Crystal  Symmetry  Functional  E_form [eV per atom]
KRhGeS4  No. 74  DFT (PBEsol)  -0.50